Computed values

Task: estimate the GGA-PBEsol result for a (11-20)-oriented surface of ordered InP0.2As0.2Sb0.6 (R3m) (6.7 Å thick).
Answer: surface energy γ 0.48 J m⁻²

Q: What does rigid-ion Morse (force field) give for the (0001) surface of Sc2O3 (P-3m1) (11.1 Å film)?
A: The surface energy γ is 0.53 J m⁻².

Task: estimate the GGA-PBE result for the (100) surface of In3GaTe4 (I-42m) (4.1 Å film) (remark: doubtful: it includes the strain energy of another functional's geometry).
Answer: surface energy γ 0.16 J m⁻²

Q: What does GGA-PBE give for a (100)-oriented surface of ordered Ba0.5Sr0.5HfO3 (I-42m) (11.7 Å thick)?
A: The surface energy γ is 1.15 J m⁻².

Task: estimate the MACE-MPA-0 (machine-learned potential) result for a (11-20)-oriented surface of CdInAlO4 (R3m) (8.3 Å thick).
Answer: surface energy γ 0.81 J m⁻²

Q: What does PET-MAD-S 1.6 (machine-learned potential) give for a (110)-oriented surface of ordered Rb0.5Na0.5F (P4/mmm) (7.9 Å thick)?
A: The surface energy γ is 0.04 J m⁻².

Task: estimate the GGA-PBE result for a (001)-oriented surface of rocksalt HfN (Fm-3m) (13.6 Å thick).
Answer: surface energy γ 1.42 J m⁻²

Q: What does MACE-MPA-0 (machine-learned potential) give for a (0001)-oriented surface of Mo3InSe3 (P63/m) (6.7 Å thick)?
A: The surface energy γ is 0.75 J m⁻².

Q: What does optB88-vdW give for a (100)-oriented surface of TaWN2 (Imm2) (5.8 Å thick) (remark: doubtful: it includes the strain energy of another functional's geometry)?
A: The surface energy γ is 2.67 J m⁻².

Task: estimate the DFT-LDA result for a (110)-oriented surface of chalcopyrite ZnGeAs2 (5.9 Å thick).
Answer: surface energy γ 0.83 J m⁻²

Task: estimate the GGA-PBE result for a (10-10)-oriented surface of BaTaS3 (P63/mmc) (12.0 Å thick).
Answer: surface energy γ 0.22 J m⁻²

Task: estimate the GGA-PBEsol result for the (11-20) surface of PtPd2Bi3 (R-3c) (11.2 Å film).
Answer: surface energy γ 0.78 J m⁻²

Task: estimate the MACE-MPA-0 (machine-learned potential) result for a (110)-oriented surface of ordered Sc0.5In0.5N (P4/mmm) (9.2 Å thick).
Answer: surface energy γ 0.97 J m⁻²

Q: What does PET-MAD-S 1.6 (machine-learned potential) give for a (110)-oriented surface of rocksalt NaBr (8.5 Å thick)?
A: The surface energy γ is 0.33 J m⁻².
In experiments on NaBr (Fm-3m), the surface energy is 0.178 J/m² ((001) face, extrapolated to 0 K, cleavage or contact angle).

Task: estimate the GGA-PBEsol result for a (100)-oriented surface of FeCoB2 (Pmn21) (9.0 Å thick).
Answer: surface energy γ 3.41 J m⁻²

Q: What does EAM (force field) give for a (11-20)-oriented surface of PdFe (R-3m) (6.8 Å thick)?
A: The surface energy γ is 1.82 J m⁻².

Task: estimate the GGA-PBE result for a (010)-oriented surface of K2PtS2 (Immm) (6.9 Å thick) (remark: doubtful: it includes the strain energy of another functional's geometry).
Answer: surface energy γ 0.44 J m⁻²

Q: What does MACE-MPA-0 (machine-learned potential) give for a (100)-oriented surface of CsCNO (Pnma) (11.7 Å thick)?
A: The surface energy γ is 0.19 J m⁻².

Task: estimate the DFT-LDA result for a (110)-oriented surface of L10-ordered MnGa (9.4 Å thick).
Answer: surface energy γ 1.89 J m⁻²

Q: What does DFT-LDA give for a (110)-oriented surface of cubic K3Sb (Fm-3m) (8.7 Å thick)?
A: The surface energy γ is 0.36 J m⁻².

Q: What does r²SCAN give for a (001)-oriented surface of Mn (Fm-3m) (14.0 Å thick) (remark: doubtful: it includes the strain energy of another functional's geometry)?
A: The surface energy γ is 3.66 J m⁻².

Task: estimate the Vashishta (force field) result for a (0001)-oriented surface of alpha-quartz SiO2 (P3221) (14.7 Å thick).
Answer: surface energy γ 0.35 J m⁻²
In experiments on SiO2 (quartz, P3121), the mean surface energy is 0.78 J/m² (powder).

Task: estimate the DFT-LDA result for the (11-20) surface of 2H-AgCoO2 (P63/mmc) (5.7 Å film) (remark: doubtful: it includes the strain energy of another functional's geometry).
Answer: surface energy γ 1.86 J m⁻²

Task: estimate the GGA-PBE result for the (100) surface of Ti3Nb (I4/mmm) (6.0 Å film).
Answer: surface energy γ 1.70 J m⁻²